[HSE06+rVV10 on r²SCAN+rVV10 geometries] one Pb atom on free-standing pristine monolayer 1T-HfS2 (remark: the same calculation in r2SCAN+rVV10 missed its lab check; may not be converged): energy at the top of the pass-through barrier, relative to the atom far from the sheet = 3.01 eV
[transition-state theory on ωB97M-V//PBE0-D3(BJ)] gas-phase reaction YCp3 + NH3 → YCp2(NH2) + CpH (remark: not checked against measurements; the saddle lies below the separated products; the barrier from the reactants' complex may be much higher): log10(k′/s⁻¹), with k′ the pseudo-first-order rate constant at 100 Pa co-reactant and 200 °C = -4.7, log10(k′/s⁻¹), with k′ the pseudo-first-order rate constant at 100 Pa co-reactant and 300 °C = -3.4, log10(k′/s⁻¹), with k′ the pseudo-first-order rate constant at 100 Pa co-reactant and 400 °C = -2.4
[PBEsol + a Boltzmann size-effect model] Ti2SnC MAX phase in P63/mmc, Fuchs–Sondheimer p = 0, no grain-boundary scattering, averaged over orientations (remark: not checked against measurements; its bulk resistivity comes from a calculation that missed its lab check): square-wire resistivity at 295 K and 5 nm linewidth = 47.9 micro-ohm cm, square-wire resistivity at 295 K and 10 nm linewidth = 31.1 micro-ohm cm, square-wire resistivity at 295 K and 20 nm linewidth = 22.7 micro-ohm cm, square-wire resistivity at 295 K and 50 nm linewidth = 17.9 micro-ohm cm
[r²SCAN+rVV10] vacancy-compensated Be-doped Pca2₁ HfO2, Be on 3.12% of cation sites and vacancies on 1.56% of O sites, (001) film, εxx = εyy = +2%, single SQS cell (Hf31BeO63): cell volume divided by the number of cation sites = 34.08 Å^3, mean polar off-site displacement of the anion sublattice from fluorite = 0.246 Å, half the trace of the in-plane stress tensor (tensile positive) = 8.1 GPa
[LAK on r²SCAN geometries] amorphous InGaZnO4 generated with a cooling rate of 270 K/ps, O atom (neighbours Ga at 1.86 Å (which has 4 O), In at 2.04 Å (3 O), Zn at 2.06 Å (4 O); 2.55 Å from the defect) at an O vacancy holding one H (charge 0; as H on metal; the missing O was bonded to 2 In, 1 Ga and 1 Zn; nearest metals Ga at 1.8 Å, Zn at 1.8 Å, In at 2.3 Å, In at 3.5 Å and In at 3.6 Å) (remark: not checked against measurements; a learned potential made the glass; this form is never the stable one in HSE06): one-third of the trace of the ¹⁷O hyperfine tensor = -47.3 MHz, smallest-magnitude principal value of the ¹⁷O hyperfine tensor = -30.8 MHz, ¹⁷O hyperfine tensor eigenvalue of second-largest magnitude = -31.1 MHz, ¹⁷O hyperfine principal value (largest in magnitude) = -79.9 MHz
[rev-vdW-DF2//r²SCAN+rVV10] Si(100)-(2×1), with one F on each dimer atom, etch step (*Ge)2(*SiF)SiF + HF(g) → (*Ge)(*SiF)SiF2 + *GeH (HF breaking the Si-Ge back bond; Ge in place of two of the site's Si neighbours), 1.18 nm² cell (remark: r2SCAN+rVV10 missed its lab check on barriers): activation barrier relative to the adsorbed reactants = 1.37 eV, transition-state energy minus the sum of the isolated reactant energies = 1.03 eV, backward activation energy Ea,b = 1.58 eV
[DFT-HSE06] A-La2O3, V(O) defect, 6-fold La-coordinated O site, mean distance 2.73 Å, total magnetic moment 1 μB for q = +1 and 0 μB for q = 0 (remark: the host also self-traps holes; such energies were too low in their lab check): vertical emission energy for recombination of a valence band hole with the defect in charge state 0 = 3.48 eV, vertical photoionisation energy for hole release from charge state +1 = 4.77 eV
[r²SCAN+rVV10] P21/c monoclinic phase of ZrO2 with Ti dopants occupying 6.25% of cation sites, epitaxial constraint: polar phase (111), biaxial strain -1%, orientation of lowest energy for this phase, 1 SQS, Zr30Ti2O64 (remark: the monoclinic phase is strongly distorted): ⟨Z*⟩ of Ti = 5.30 e, ⟨Z*⟩ of Zr = 5.36 e, ⟨Z*⟩ of O = -2.68 e
[DD-r²SCAN] α-Al2O3 in R-3c, V(O)-H(i) pair, lowest-energy configuration for each charge state (remark: not checked against measurements): relaxation volume at charge -1, Fermi level at the top of the valence band = 4.3 Å^3, V_rel (q = -1, EF = CBM) = -3.7 Å^3, gradient of formation energy against tensile biaxial strain, (001) plane, charge -1, p-type limit (EF at VBM) = -294 meV/%, dE_f/dε for uniaxial stress ∥ [100] (ε > 0 in tension, q = -1, EF = E_VBM, min. over orientations) = -162 meV/%, strain coefficient of the formation energy (tension positive) for uniaxial loading along [100] with free lateral relaxation, most positive over orientations, charge -1, Fermi level at EV = -14 meV/%
[scalar-relativistic r²SCAN] yttrium–osmium neutral-atom pair in isolation, spin-polarized (unrestricted), lowest state found: N↑ − N↓ at 1.5 Å separation = 1, N↑ − N↓ at 1.6 Å separation = 1, N↑ − N↓ at 1.8 Å separation = 1, N↑ − N↓ at 2 Å separation = 1
[PBEsol on r²SCAN geometries] amorphous Al2SiO5 with one added La atom, q = +3 e, Fermi level in mid-gap, arithmetic mean over the global-minimum sites of the cells (remark: not checked against measurements; a learned potential made the glass): solution energy referenced to bulk La = -3.86 eV, incorporation energy relative to an isolated La atom = -8.60 eV
[DFT-r2SCAN] P substituting for Ni at the coincidence interface of NiAl(110) with bcc Ta(110), most stable site, 1 solute atom per 0.70 nm² of interface area, commensurate at 2:3 surface cells, rotation 0°, ε(Ta) = 0.1% and 0.1% (remark: an idealized interface, with no sites tried inside the Ta): shortest P–Ni interatomic distance involving the solute = 2.16 Å, shortest P–Al interatomic distance involving the solute = 2.37 Å, shortest P–Ta interatomic distance involving the solute = 2.39 Å, Bader charge of the P solute = -1.99 e, P solute Voronoi volume = 13.8 Å^3
[LDA on r²SCAN+rVV10 geometries] polar o-HfO2 (011) (bulk Pmn2_1, free-standing slab, 2 cation layers), indices referred to a 3.4 × 5.1 × 3.8 Å cell, clean surfaces, faces labeled by the as-cut polarization (remark: not checked against measurements; the film left that phase as it relaxed, and what it became depends on the search): slab energy in excess of the bulk crystal divided by the total area of both surfaces = 1.274 J/m^2, ΔE_tot w.r.t. the bulk P21/c phase = 964.8 meV per cation, vacuum level on the side the polarization points toward minus that on the opposite side = 0.00 eV
[r²SCAN+rVV10] bare (100) face of TiN, reaction Ru(EtCp)2 → C14H17Ru* + H* (by C-H scission, with the H going to the surface's N; Ru(EtCp)2 = bis(ethylcyclopentadienyl)ruthenium), supercell area of 1.16 nm² (remark: not checked against measurements): ΔE, separated reactants → adsorbed products = -0.38 eV
[r²SCAN-D4/SMD//B3LYP-D4] F⁻-mediated splitting of SiH(GeH3)2-GeH3 (SiGe model cluster) at its Si–Ge bond under aqueous conditions, explicit solvation by 3 further H2O, 1 mol dm⁻³ etchant, by an associative mechanism (remark: this method missed its lab check; ωB97M-V's barriers for Ge and SiGe are far above those from measured etch rates): Gibbs free energy barrier at 25 °C (largest rise from the reactants or any preceding minimum) = 89.1 kJ mol⁻¹, log10 of the reaction rate per bond in 1/s from the Eyring equation at 25 °C with 1 M etchant = -2.8
[RPBE//r²SCAN+rVV10] amorphous SiO2 with 4.1 OH per nm², reaction O-SiH2(NHtBu)* + H2O → O-SiH2(OH)* + tBuNH2 (co-reactant's ligand exchange; following O-H* + SiH2(NHtBu)2 → O-SiH2(NHtBu)* + tBuNH2; the grafted Si is bonded to one O of the surface), 1.45 nm² cell (remark: r2SCAN+rVV10 missed its lab check on barriers; a higher saddle may lie on the way; one patch of a glass that a learned potential made; the by-product is still bonded): reverse barrier from the adsorbed products = -0.11 eV
[DFT-r2SCAN] Al5W in P6322, V(Al) defect, one of 6 equivalent sites of symmetry .2. per conventional cell: relaxation volume in a 216-site supercell = -3.9 Å^3
[r²SCAN-D4//ωB97X-D3(BJ)] the gas-phase dissociation SnMeF → SnMe + F (remark: not checked against measurements): BDE at 0 K = 5.10 eV
[DFT (LDA)] wurtzite-structure GaN, (0001) film, εxx = εyy = +3% (remark: the same calculation in HSE06 missed its lab check): calculated VBM–CBM gap = 1.76 eV
[CCSD(T)//PBE0-D3(BJ)] the gas-phase reaction NHCHCHNH → NHCHCN + H2 (remark: not checked against measurements): ΔHr(T = 298 K) = 65.9 kJ mol⁻¹
[B2GP-PLYP-D3(BJ)//ωB97X-D3(BJ)] gaseous MoO(NMe2), name: (dimethylamido)oxomolybdenum (remark: not checked against measurements; spin-contaminated): EA_v = 0.62 eV, electron affinity (adiabatic) = 0.72 eV, E(neutral) − E(anion) at the anion's equilibrium geometry = 0.72 eV
[DD-r²SCAN] monoclinic ZrO2 in P21/c, Te(O) defect, 3-fold Zr-coordinated O site, mean distance 2.09 Å, total magnetic moment 0 μB for q = 0 and 1 μB for q = -1: (−/0) CTL above the VBM = 5.34 eV, (−/0) CTL below the CBM = 0.67 eV
[PBE0-D3(BJ) on r²SCAN+rVV10 geometries] porous carbon-doped oxide (SiCOH) with a methyl-to-silicon ratio of 2:3 (Si27C18O45H54 supercell), reaction Si-O + H2O → Si-OH + H-O of one molecule with one Si-O bond, attack at the Si of one SiO3C1 unit, 1.62 Å bond taken as typical, leaving O shared by 2 Si with a bridging angle of 141° (remark: barely checked against measurements; the glass is a bond-switching model; probably about 0.2 eV too low, to judge by coupled cluster on molecules): reaction barrier measured from the free molecule and the empty glass = 1.45 eV, barrier height from the molecule's lowest-energy configuration adjacent to the bond = 1.79 eV
[r²SCAN+rVV10] bare W(110) slab, Mo(CO)6 adsorbed on a full inhibitor layer of benzaldehyde (bound by benzaldehyde → C7H5O* + ½ H2; 2.0 per nm²), supercell area of 1.48 nm²: shortest distance from the molecule's O to the surface's W = 2.19 Å, height of the precursor Mo atom above the topmost heavy atom of the undisturbed layer = 2.9 Å, Bader net charge of the adsorbate = -0.24 e